Computed values

Formula  Space group  Theory  Result
ScHf2  C2/c  DFT (r2SCAN)  Re(ε) at 633 nm 7.1; imaginary dielectric function ε_2(633 nm) 19
Fr4BiSbCl12  P4/mmm  r2SCAN+rVV10  mean Bader effective charge Q_B of Fr 0.89 e; mean Bader effective charge Q_B of Bi 1.71 e; mean Bader effective charge Q_B of Sb 2.32 e; mean Bader effective charge Q_B of Cl -0.63 e
RhAl2  Fd-3m  DFT (r2SCAN)  formation energy per atom -0.85 eV atom⁻¹
Rh2CuSn2  Pmma  DFT (r2SCAN)  reflectivity for light of wavelength 450 nm 41 %; reflectivity for light of wavelength 550 nm 44 %; reflectivity for light of wavelength 633 nm 47 %; reflectivity for light of wavelength 650 nm 49 %